First-principles data

## GaN (wurtzite), Gd content 8.33% of cation sites, stress-free, one quasi-random Ga44Gd4N48 cell, lowest unconstrained path found for polarization reversal in 48 formula units
PBEsol results
remark: not checked against measurements
switching barrier: 93.9 meV per formula unit

## HfO$_2$, polar orthorhombic Pca21 structure, O sublattice 1.56% vacant with no charge compensation, (111) film at +2% biaxial strain, Hf32O63 cell, uniform polarization reversal with the polar and spacer layers swapping roles
HSE06 on r2SCAN+rVV10 geometries results
remark: not checked against measurements; may be too low, as this method's own top may lie elsewhere; another path to the same state is lower
switching barrier: 40.1 meV per formula unit

## polar orthorhombic (Pca21) Hf0.5Zr0.5O2 with La on 3.12% of the cation sites, Al on 3.12% of the cation sites and compensating vacancies on 1.56% of the O sites, stress-free, one quasi-random Hf15Zr15LaAlO63 cell, uniform polarization reversal with the polar and spacer layers swapping roles
r2SCAN results
remark: not checked against measurements; another path to the same state is lower
switching barrier: 56.7 meV per formula unit

## Al$_{0.67}$Sc$_{0.33}$N (wurtzite), Y content 8.33% of cation sites, (0001) film at +1% biaxial strain, one quasi-random Al28Sc16Y4N48 cell, uniform polarization reversal through the layered hexagonal structure
HSE06 on r2SCAN+rVV10 geometries results
remark: not checked against measurements
switching barrier: 164.2 meV per formula unit

## Pca2₁ ZrO$_2$ with Sc on 12.5% and Ta on 12.5% of the cation sites, stress-free, one quasi-random Zr24Sc4Ta4O64 cell, uniform polarization reversal through the tetragonal structure
PBEsol results
remark: not checked against measurements
switching barrier: 51.0 meV per formula unit
energy of the reversed state relative to the start, with the dopants left in place: -0.3 meV per formula unit
spontaneous polarization (half the charge switched along c): 54.9 μC/cm²

## aluminum-doped ZrO$_2$ in the polar Pca2_1 phase, Al on 6.25% of cation sites with compensating V_O on 1.56% of O sites, (001) film at -2% biaxial strain, one quasi-random Zr30Al2O63 cell, uniform polarization reversal through the tetragonal structure
LDA results
remark: not checked against measurements
switching barrier: 47.9 meV per formula unit
energy of the reversed state relative to the start, with the dopants left in place: 44.5 meV per formula unit
spontaneous polarization (half the charge switched along c): 50.5 μC/cm²

## polar orthorhombic ZrO$_2$ (space group 29) with a cation-site Ti fraction of 6.25%, (111) film at +1% biaxial strain, one quasi-random Zr30Ti2O64 cell, lowest unconstrained path found for polarization reversal in 32 formula units
r2SCAN+rVV10 results
remark: not checked against measurements
switching barrier: 24.4 meV per formula unit

## wurtzite AlN with Sc on 16.7% of the cation sites, (0001) film at -2% biaxial strain, one quasi-random Al40Sc8N48 cell, uniform polarization reversal through the layered hexagonal structure
r2SCAN+rVV10 results
remark: not checked against measurements
switching barrier: 493.4 meV per formula unit
energy of the reversed state relative to the start, with the dopants left in place: 1.5 meV per formula unit